Simulation summary

* Ru(101̄5) slab with a CH₃O adsorbate layer, supercell area of 1.35 nm²: rev-vdW-DF2 work function (0.7 per nm²) 4.69 eV, mean Bader charge per adsorbate (0.7 per nm²) -0.47 e, work function (3.0 per nm²) 4.13 eV, mean Bader charge per adsorbate (3.0 per nm²) -0.49 e, work function (4.4 per nm²) 3.89 eV, mean Bader charge per adsorbate (4.4 per nm²) -0.48 e
* Mo(110) (clean surface), full inhibitor layer of p-toluidine (bound by toluidine → C7H8N* + ½ H2), 2.0 molecules per nm² in a 1.54 nm² surface cell: r2SCAN+rVV10 work function 2.69 eV
* CH3COCHCOCH3 adsorbate layer on the iridium (211) surface, 1.09 nm² cell, acac: acetylacetonate: rev-vdW-DF2 work function (3.7 per nm²) 3.09 eV, mean Bader charge per adsorbate (3.7 per nm²) -0.50 e
* an adlayer of SiF on Ni/Si-terminated NiSi(010) (axes b < a < c), 1.16 nm² cell: rev-vdW-DF2 (remark: lies above a mixture of thinner and denser layers in rev-vdW-DF2) work function (3.5 per nm²) 5.75 eV, mean Bader charge per adsorbate (3.5 per nm²) 0.17 e
* an adlayer of Cp on Al-terminated γ-TiAl(110), 1.37 nm² cell: rev-vdW-DF2 work function (0.7 per nm²) 4.24 eV, mean Bader charge per adsorbate (0.7 per nm²) -0.75 e, work function (1.5 per nm²) 4.24 eV, mean Bader charge per adsorbate (1.5 per nm²) -0.75 e, work function (2.2 per nm²) 4.33 eV, mean Bader charge per adsorbate (2.2 per nm²) -0.75 e
* an adlayer of atomic Si on Cu(111), 0.9 nm² cell: rev-vdW-DF2 (remark: at best metastable in rev-vdW-DF2) work function (15.5 per nm²) 4.72 eV, mean Bader charge per adsorbate (15.5 per nm²) 0.06 e, work function (16.6 per nm²) 4.56 eV, mean Bader charge per adsorbate (16.6 per nm²) 0.05 e, work function (17.7 per nm²) 4.46 eV, mean Bader charge per adsorbate (17.7 per nm²) 0.05 e
* atomic B adlayer on Co(0001), supercell area of 0.85 nm²: rev-vdW-DF2 (remark: at best metastable in rev-vdW-DF2; lies above a mixture of thinner and denser layers in rev-vdW-DF2; may be far too high, as forms that rebuild the surface were set aside) work function (14.1 per nm²) 4.86 eV, mean Bader charge per adsorbate (14.1 per nm²) -0.10 e
* W(110) slab with a (CH₃)₃CN adsorbate layer, supercell area of 1.78 nm²: rev-vdW-DF2 work function (2.2 per nm²) 3.77 eV, mean Bader charge per adsorbate (2.2 per nm²) -0.99 e, work function (2.8 per nm²) 3.56 eV, mean Bader charge per adsorbate (2.8 per nm²) -0.99 e, work function (3.4 per nm²) 3.37 eV, mean Bader charge per adsorbate (3.4 per nm²) -1.00 e
* initially unpassivated NiAl(110) with bromine adsorbed to an areal density of 17.3 atoms/nm², 0.92 nm² supercell: rev-vdW-DF2//r2SCAN+rVV10 (remark: a rebuilt layer, which a real surface needn't reach; r2SCAN+rVV10 missed its lab check on level shifts) work function 5.34 eV, change in work function from the unmodified surface 0.45 eV
* Al₃Sc [No. 221], freestanding 1.55-nm-diameter nanowire oriented along the [110] direction, 64-atom Al₄₈Sc₁₆ repeat unit: PBEsol on rescaled r2SCAN geometries (remark: this method missed its lab check on elements' work functions) work function 3.97 eV